Simulation summary

With GGA-PBEsol, we obtain for orthorhombic LaMnCuP2 (space group F222, #22) an E_f of -0.85 eV/atom.
With GGA-PBEsol, we obtain for Ta4Al2CN (space group P312) an E_f of -0.66 eV/atom.
With GGA-PBEsol, we obtain for tetragonal MgHfTiAg (space group P4mm, #99) an E_f of -0.07 eV/atom.
Calculations on tetragonal Cs2AgPbBr5Cl (space group I4mm, #107) with GGA-PBEsol yield an E_f of -1.26 eV/atom.
Calculations on tetragonal Ni3Co4Ga (space group P4/mmm, #123) with GGA-PBEsol yield an E_f of -0.06 eV/atom.
Calculations on TlRbLa2O4 (space group P-6m2) with MACE-MPA-0 (machine-learned potential) yield an E_f of -2.58 eV/atom.
Calculations on La2PtBi2 (space group P63/mmc) with r²SCAN yield an E_f of -1.17 eV/atom.
With vdW-DF3-opt1, we obtain for trigonal NbWMoTe6 (space group P3m1, #156) an E_f of -0.22 eV/atom.
With optB88-vdW, we obtain for La2FeIr4Ge3 (space group P-4m2) (remark: not the ground state; doubtful: it includes the strain energy of another functional's geometry) an E_f of -0.63 eV/atom.
With WC, we obtain for tetragonal RuCo3Al4 (space group P4/mmm, #123) (remark: doubtful: it includes the strain energy of another functional's geometry) an E_f of -0.61 eV/atom.
Calculations on Ba4BiI5 (space group Immm) with r²SCAN+rVV10 (remark: doubtful: it includes the strain energy of another functional's geometry) yield an E_f of -2.05 eV/atom.
With MACE-MPA-0 (machine-learned potential), we obtain for Ca2In (space group I4/mmm) an E_f of -0.34 eV/atom.
Calculations on tetragonal Zr2Sn2FeCo (space group P4212, #90) with GGA-PBEsol yield an E_f of -0.43 eV/atom.
Calculations on tetragonal SrEuHg4Sn4 (space group P4mm, #99) with GGA-PBEsol yield an E_f of -0.36 eV/atom.
Calculations on CdZrO3 (space group R-3) with rMS-RPBEl (remark: doubtful: it includes the strain energy of another functional's geometry) yield an E_f of -2.30 eV/atom.
With r²SCAN, we obtain for tetragonal dicalcium manganate (space group I4/mmm, #139) (remark: not the ground state) an E_f of -2.80 eV/atom.
With rSCAN, we obtain for orthorhombic Sn2GeSi5 (space group Amm2, #38) (remark: doubtful: it includes the strain energy of another functional's geometry) an E_f of 0.13 eV/atom.
With SevenNet-0+D3(BJ) (machine-learned potential), we obtain for monoclinic C8H18N2O4 (space group C2/m, #12) an E_f of -0.52 eV/atom.
Calculations on In2TaNbO8 (space group P2) with LDA yield an E_f of -2.69 eV/atom.
Calculations on Nb4VB6 (space group Cmmm) with MS0 (remark: doubtful: it includes the strain energy of another functional's geometry) yield an E_f of -0.70 eV/atom.
With HSE, we obtain for rhombohedral SrNiAgSi (space group R3m, #160) (remark: doubtful: it includes the strain energy of another functional's geometry) an E_f of -0.25 eV/atom.
With HSE, we obtain for hexagonal La3IrCuNiAl3 (space group P-62m, #189) (remark: doubtful: it includes the strain energy of another functional's geometry) an E_f of -0.65 eV/atom.
Calculations on Au4Sn3Sb (space group I4/mmm) with GGA-PBEsol yield an E_f of -0.13 eV/atom.
Calculations on PbHg2SeTe2 (space group P3m1) with MS2 (remark: doubtful: it includes the strain energy of another functional's geometry) yield an E_f of -0.13 eV/atom.
With GGA-PBEsol, we obtain for MgCdBeSnS4 (space group I-4) an E_f of -0.77 eV/atom.
Calculations on CsYbF3 (space group Pm-3m) with GGA-PBEsol (remark: doubtful: two programs disagree under PBEsol) yield an E_f of -3.72 eV/atom.
With AM05, we obtain for cubic silver(I) phosphate (space group P-43m, #215) an E_f of -0.95 eV/atom. Measurements on Ag3PO4 (cubic, P-43n) find a formation enthalpy of -1.28 eV/atom (298 K).
With HSE, we obtain for trigonal tristrontium dinitride (space group P-3m1, #164) an E_f of -0.38 eV/atom. Measurements on Sr3N2 (phase not stated) find a formation enthalpy of -393 kJ/mol (298 K).
Calculations on trigonal AgIrS2 (space group P-3m1, #164) with HSE yield an E_f of -0.35 eV/atom.
Calculations on rhombohedral In4Ga3P5As2 (space group R3m, #160) with r²SCAN yield an E_f of -0.06 eV/atom.
With PET-MAD-S 1.6 (machine-learned potential), we obtain for orthorhombic InGa3PAs3 (space group Pmm2, #25) an E_f of -0.42 eV/atom.
With rSCAN, we obtain for trigonal PtNiCu2Al6 (space group P3m1, #156) (remark: doubtful: it includes the strain energy of another functional's geometry) an E_f of -0.55 eV/atom.